## O vacancy in amorphous In-Ga-Sn-Zn oxide (In:Ga:Sn:Zn = 2:1:1:2), site-averaged
HISS results
remark: a learned potential made the glass; leaves out levels buried in the valence band, so may be too shallow; some of its traps are shallow in r2SCAN, and may ionise in a larger cell
filled Kohn-Sham defect level relative to the conduction band minimum (charge 0): -1.67 eV